Computed values

When SbI2Br3Cl6 (C2/m) is calculated with r²SCAN+rVV10, the Sb 5s orbital occupancy per atom is 1.3, the barycentre of the filled part of the Sb 5s band referenced to the valence band edge Ev is -10.40 eV, the Sb 5p orbital occupancy per atom is 2.2, the I 5p orbital occupancy per atom is 4.4, the barycentre of the filled part of the I 5p band referenced to the valence band edge Ev is -2.70 eV and the Br 4p orbital occupancy per atom is 5.1.
We ran r2SCAN meta-GGA on NiCuAuIn (F-43m) and found that its ΔEf is -0.1 eV atom⁻¹.
We ran r2SCAN meta-GGA on orthorhombic Ca-Pt-Ag compound Ca2Pt2Ag (Immm, #71) and found that its wavelength at the reflectance minimum is 690 nm and its R at the reflectance dip is 43 %.
We ran r2SCAN meta-GGA on tetragonal La-Zn-In compound La5ZnIn4 (P4/mmm, #123) and found that its NN La–Zn separation is 3.24 Å and its NN La–In separation is 3.42 Å.